Computed values

When orthorhombic HfW$_2$C$_2$ (Immm) is calculated with SevenNet-l3i5 (machine-learned potential), the cell volume per atom is 12.8 Å³/atom.
When monoclinic Si$_5$Ge (P2$_1$) is calculated with Tersoff (force field), the cell volume per atom is 19.2 Å³/atom.